When K$_3$NiF$_6$ (C2/m) is calculated with the learned potential PET-OMATPES, at its own relaxed structure and not DFT's, the MLIP-relaxed volume is 16.50 Å³ per atom, the formation energy (MLIP relaxation, no DFT) is -2.673 eV atom⁻¹ and the E$_{hull}$ (ML potential only, no DFT relaxation) is 16 meV/atom.

When K3AgBr4 (Pm-3m) is calculated with HSE06 hybrid DFT, the theoretical energy gap is 2.85 eV.

We ran r2SCAN meta-GGA on K$_2$CoMnS$_4$ (C2) and found that its energy difference ΔE = E(AFM) − E(FM) with both states in the same structure is -347.8 meV per magnetic atom, its shift in FM stabilisation energy relative to antiparallel order for each 1% of volume expansion is 0.65 meV per magnetic atom and its ferromagnetic moment size normalised to that in the antiparallel configuration is 0.92.

When Cd$_2$(OH)$_3$F (Imm2) is calculated with HSE06 hybrid DFT, the theoretical E$_g$ (direct) is 3.61 eV.

Experimentally, ScBr3 (R-3) has an optical gap of 3.5 eV (p to d band edge, approximate, optical absorption). We ran r2SCAN+rVV10 on ScBr$_3$ (C2/c) and found that its theoretical E$_g$ (direct) is 2.73 eV.

When NaNbV$_2$O$_8$ (P2$_1$) is calculated with r2SCAN+rVV10, the theoretical E$_g$ (direct) is 2.58 eV.

When NiGeTe (Pca2$_1$) is calculated with r2SCAN meta-GGA, the density is 7.71 g/cm3, the energy relative to the most stable decomposition products is 76 meV/atom, the cohesive energy is 3.73 eV atom⁻¹ and the N(E$_F$) is 0.17 per eV per atom.

We ran r2SCAN+rVV10 on Ba$_7$O$_4$I$_6$ (C2/m) and found that its volume is 34.1 Å³ per atom.

When Sr2Ni3Te2O12 (C2) is calculated with r2SCAN+U, the E$_f$ is -1.70 eV atom⁻¹.

We ran HSE06 hybrid DFT on AcOBr (P4/nmm) and found that its theoretical E$_g$ (direct) is 5.36 eV.

We ran r2SCAN meta-GGA on SrCu$_2$As$_2$ (I4/mmm) and found that its shear modulus G is 35 GPa and its E is 91 GPa.

When Y$_4$CAsS$_2$ (I4/mmm) is calculated with r2SCAN meta-GGA, the shear modulus G is 70 GPa and the E is 168 GPa.